## Hf2TlC (P63/mmc), Ag substituting for Tl, 1 in 8
r²SCAN results
density of states within about 0.4 eV of the Fermi level: 0.345 states/eV per atom

## Y₆C₃Se₂ (C2/m), v_C⁰ center (site 2 of 2), pure-element reservoirs, 33-atom supercell
HSE results
remark: doubtful: it includes the strain energy of another functional's geometry
defect formation energy: 1.3 eV